Q: What does HSE06 on r2SCAN geometries give for an In atom (bonded to 6 O; 3.86 Å from the defect) at interstitial H (charge -1; as H on metal; nearest metals In at 1.8 Å, In at 1.9 Å, Ga at 3.1 Å, Ga at 3.2 Å and Zn at 3.4 Å) in amorphous InGaZnO4 (remark: such values missed their lab check, which had only other elements; a learned potential made the glass; usually not the lowest form at this charge; includes a lasting rearrangement of the glass)?
A: The QCC C_Q for In-115 is 169 MHz.

Q: What does DFT (r2SCAN) give for an In atom (bonded to 4 O; to 5 O without the defect; 2.54 Å from the defect) at an O vacancy (charge +2; the missing O was bonded to 4 In; nearest metals In at 2.1 Å, In at 2.4 Å, In at 2.6 Å, In at 2.6 Å and Zn at 3.4 Å) in amorphous In-Ga-Zn oxide (In:Ga:Zn = 10:1:1) (remark: such values missed their lab check, which had only other elements; a learned potential made the glass)?
A: The QCC C_Q for In-115 is -279 MHz and the asymmetry parameter η of the electric field gradient tensor is 0.26.